Calculated properties

With DFT (PBE), we obtain for orthorhombic GaPd3 [Cmcm] a cell volume per atom of 15.1 Å^3/atom.